First-principles data

Calculations on C1 O6 Sn1 Zn2 (space group No. 11) with r2SCAN+rVV10 yield a density of 5.37 g/cm³, an energy above competing phases of 62 meV/atom and a cohesive energy of 4.83 eV/atom.